First-principles data

Q: What does HSE give for the Zn<sub>Ga</sub> defect (site 1 of 2) in trigonal Ga<sub>2</sub>Al<sub>4</sub>P<sub>3</sub>As<sub>3</sub> (#156) (sublattice concentration 1/8)?
A: The calculated largest energy gap near the Fermi level is 1.773 eV and the calculated occupied-unoccupied gap is 0.000 eV.

Q: What does GGA-PBEsol give for the (010) face of monoclinic PtNiCu<sub>6</sub> (#12) (slab thickness = 9.1 Å)?
A: The calculated band-gap energy is 0.0 eV.

Q: What does HISS give for the (110) face of tetragonal Fe<sub>2</sub>PtPdNi<sub>2</sub> (#123) (slab thickness = 7.4 Å)?
A: The mean density of states in a window of roughly ±0.2 eV centred on E<sub>F</sub> is 0.212 states/eV per atom, the spin polarization P close to the Fermi level is -14.01 % and the max. atomic spin moment m<sub>s</sub> is 3.440 μB.

Task: estimate the DFT-LDA result for the (100) face of tetragonal In<sub>2</sub>GaPSb<sub>2</sub> (#119) (slab thickness = 10.9 Å).
Answer: ionization potential 4.7 eV

Q: What does r²SCAN give for triclinic Ag<sub>2</sub>AlGaSTe<sub>3</sub> (#1)?
A: The hole effective mass (harmonic mean over directions) is 0.294 m_0, the G<sub>Hill</sub> is 18.14 GPa, the E<sub>VRH</sub> is 48.56 GPa, the alloy formation enthalpy from the C2 parent compounds Ag<sub>2</sub>Ga<sub>2</sub>STe<sub>3</sub> and Ag<sub>2</sub>Al<sub>2</sub>STe<sub>3</sub> is 0.696 meV per atom, the ν<sub>VRH</sub> is 0.338 and the polycrystalline longitudinal sound velocity is 3.713 km s⁻¹.

Task: estimate the GGA-PBEsol result for a (001) surface slab of TiIn (~10 Å thick ({10-10} of the parent hexagonal lattice), outermost In replaced by Cd).
Answer: mean density of states in a window of roughly ±0.2 eV centred on E<sub>F</sub> 1.078 states/eV per atom, spin polarization P close to the Fermi level 9.39 % and max. atomic spin moment m<sub>s</sub> 1.265 μB

Task: estimate the HSE result for the (11-20) face of hexagonal Mn<sub>4</sub>NiAuN<sub>2</sub> (#187) (slab thickness = 7.0 Å) (remark: doubtful).
Answer: work function Φ 4.0 eV

Q: What does GGA-PBEsol give for the (110) face of tetragonal RbAuC<sub>2</sub> (#123) (slab thickness = 12.6 Å)?
A: The E<sub>surf</sub> is 0.1 J/m^2.

Q: What does DFT-LDA give for a neutral Pu-on-Pt antisite in PuPt (Cmcm) (24-atom cell, Pt-rich) (remark: doubtful: it includes the strain energy of another functional's geometry)?
A: The formation enthalpy is 3.8 eV.

Task: estimate the r²SCAN result for a neutral As vacancy (8-fold site) in Sr2Ag4SbAs3 (P-4m2) (30-atom cell).
Answer: average outward displacement of the defect's nearest neighbors 0.012 Å and largest displacement of a host atom 0.134 Å

Q: What does PBEsol+DMFT give for the (110) surface of TiSnS3Se (Imm2) (5.0 Å film)?
A: The maximum long-time d-shell magnetic moment in the paramagnetic phase is 0.083 μB, the largest instantaneous d-shell moment m<sub>inst</sub> is 1.491 μB and the quasiparticle mass renormalisation is 1.086.

Q: What does r2SCAN+SOC give for tetragonal CaZn<sub>2</sub>GaAl (#119) (remark: doubtful: it includes the strain energy of another functional's geometry)?
A: The ΔE<sub>f</sub> is -0.4 eV/atom.

Task: estimate the r²SCAN result for the (001) face of cubic uranium monoantimonide (#225) (slab thickness = 12.2 Å) (remark: doubtful: the run may have ended in a false, metastable or unconverged electronic or spin state).
Answer: mean density of states in a window of roughly ±0.2 eV centred on E<sub>F</sub> 1.769 states/eV per atom, spin polarization P close to the Fermi level 89.62 % and max. atomic spin moment m<sub>s</sub> 2.640 μB

Task: estimate the TASK result for the (100) face of orthorhombic HfAu<sub>5</sub> (#65) (slab thickness = 13.0 Å).
Answer: work function Φ 4.5 eV

Task: estimate the r²SCAN result for LuNi4Cd (F-43m).
Answer: calculated band-gap energy 0.0 eV

Q: What does HISS+SOC give for the (010) face of monoclinic BiAs<sub>3</sub>Se<sub>6</sub> (#11) (slab thickness = 3.8 Å)?
A: The calculated direct band gap is 2.267 eV.

Q: What does DFT-LDA give for the Ga<sub>Sn</sub> defect in monoclinic SnGe<sub>5</sub>SeTe<sub>5</sub> (#6) (sublattice concentration 1/4)?
A: The calculated largest energy gap near the Fermi level is 0.352 eV and the calculated occupied-unoccupied gap is 0.000 eV.

Q: What does MACE-MPA-0+D3(BJ) (machine-learned potential) give for orthorhombic Ba<sub>3</sub>SnO (#74)?
A: The ΔE<sub>f</sub> is -1.5 eV/atom.

Task: estimate the r2SCAN+rVV10 result for a sheet of Ni5SnSe2 (I4/mmm) (2 layers).
Answer: mean NN distance 2.382 Å and geometric thickness (center to center of the outermost atoms) 15.62 Å

Task: estimate the GGA-PBEsol result for trigonal IrPt<sub>2</sub> (#164).
Answer: average volume per atom 15 Å³ per atom

Task: estimate the HSE result for monoclinic V<sub>2</sub>MnPd<sub>8</sub> (#12).
Answer: net magnetic moment μ 0.8 μ_B/atom

Task: estimate the AM05 result for hexagonal aluminium diboride (#191).
Answer: mean density of states in a window of roughly ±0.4 eV centred on E<sub>F</sub> 0.110 states/eV per atom

Q: What does HSE06+D3 give for the S<sub>I</sub> defect in monoclinic BeZnI<sub>4</sub> (#5) (sublattice concentration 1/24)?
A: The calculated largest energy gap near the Fermi level is 2.453 eV, the calculated occupied-unoccupied gap is 1.635 eV, the M<sub>tot</sub> per cell is 1 μB and the max. atomic spin moment m<sub>s</sub> is 0.472 μB.

Task: estimate the SevenNet-0 (machine-learned potential) result for Au3Cu (R-3m).
Answer: ΔE<sub>f</sub> 0.0 eV/atom
In experiments on Au3Cu (phase not stated), the formation enthalpy is -16.1 kJ/mol, or -0.0417 eV/atom (298 K).

Q: What does r2SCAN+rVV10 give for a two-dimensional crystal of trigonal CoTeS (#156) (1 ML)?
A: The mean density of states in a window of roughly ±0.2 eV centred on E<sub>F</sub> is 0.389 states/eV per atom.

Q: What does HSEsol give for the Au<sub>Pt</sub> defect (site 2 of 3) in orthorhombic TaRh<sub>6</sub>Pt<sub>5</sub> (#65) (sublattice concentration 1/15)?
A: The mean density of states in a window of roughly ±0.4 eV centred on E<sub>F</sub> is 0.746 states/eV per atom.

Task: estimate the GGA-PBEsol result for a neutral Ca vacancy (13-fold site) in Ca9In4N (P-1) (28-atom cell, from the pure elements).
Answer: formation enthalpy 1.7 eV

Task: estimate the SevenNet-l3i5+D3(BJ) (machine-learned potential) result for triclinic Sb<sub>2</sub>SnSe<sub>5</sub> (#1).
Answer: incompressibility 13 GPa

Q: What does mTASK give for a (100) slab of tetragonal ordered In0.25Ga0.25Al0.5P (I-42m) (13.9 Å thick film)?
A: The ionization potential is 5.6 eV.

Task: estimate the PET-OMAD-S (machine-learned potential) result for orthorhombic SrPtAuAl<sub>5</sub> (#44).
Answer: lowest optical-branch frequency at the BZ center (negative for an imaginary mode) 72.52 cm^-1

Task: estimate the DFT-LDA result for the (100) face of monoclinic TiNbSi<sub>4</sub> (#12) (slab thickness = 6.8 Å).
Answer: work function Φ 4.6 eV

Task: estimate the GGA-PBEsol result for the Mn<sub>Fe</sub> defect in tetragonal Hf<sub>2</sub>Fe<sub>2</sub>Zn (#127) (sublattice concentration 1/12).
Answer: ΔE<sub>sub</sub> 0.2 eV